Simulation summary

InGaZnO4 in the amorphous phase, In atom (bonded to 5 O at 2.09 to 2.24 Å), defect-free, quenched sample 1 / LAK on r2SCAN geometries (remark: such values missed their lab check, which had only other elements; a learned potential made the glass) / C_Q(¹¹⁵In) 313 MHz
amorphous indium-zinc oxide (1:1 In:Zn), In atom (bonded to 6 O at 2.04 to 2.49 Å), defect-free, quenched sample 4 / LAK on r2SCAN geometries (remark: such values missed their lab check, which had only other elements; a learned potential made the glass) / C_Q(¹¹⁵In) -349 MHz
amorphous In-Ga oxide (In:Ga = 1:1), In atom (bonded to 5 O and 1 H; to 6 O without the defect; 2.02 Å from the defect) at an O vacancy holding one H (charge -1; as H on metal; the missing O was bonded to 3 In and 1 Ga; nearest metals Ga at 1.7 Å, In at 1.8 Å, In at 2.5 Å, Ga at 3.6 Å and Ga at 3.7 Å) / LAK on r2SCAN geometries (remark: such values missed their lab check, which had only other elements; a learned potential made the glass; metals trap two of the electrons, and in HSE06 such forms are almost never as stable as charge +1) / C_Q(¹¹⁵In) -253 MHz
amorphous indium-zinc oxide (2:1 In:Zn), In atom (bonded to 4 O and 1 H; to 5 O without the defect; 1.89 Å from the defect) at an O vacancy holding one H (charge +1; as H on metal; the missing O was bonded to 2 In and 2 Zn; nearest metals In at 2.1 Å, Zn at 2.2 Å, Zn at 2.6 Å, In at 2.6 Å and Zn at 3.3 Å) / HSE06 on r2SCAN geometries (remark: such values missed their lab check, which had only other elements; a learned potential made the glass) / C_Q(¹¹⁵In) 280 MHz